Simulation summary

| crystal | symmetry | functional | density of states N(E) averaged over approximately E_F ± 0.2 eV [states/eV per atom] | arithmetic mean of the Voigt and Reuss shear moduli [GPa] | Young's modulus (Voigt–Reuss–Hill average) [GPa] | elastic stiffness constant C11 [GPa] | elastic stiffness constant C12 [GPa] | elastic stiffness constant C13 [GPa] |
|---|---|---|---|---|---|---|---|---|
| Ni2AuIn | P4/mmm | r2SCAN meta-GGA | 0.309 | 64.46 | 171.0 | 241.8 | 115.6 | 141.2 |